Calculated properties

crystal & case & functional & remark & internal F-H bond length of the adsorbate [Å] \\
\hline
HF adsorbed on (112)-oriented, Si-terminated tetragonal WSi$_{2}$ after prior adsorption of 14.5 F atoms/nm² & lateral cell area: 1.24 nm² & rev-vdW-DF2 & the surface itself rearranges; the layer rearranges into a lower form than its reference; the layer has a lower arrangement that the search missed; may include a further rebuilding of the surface & 0.94 \\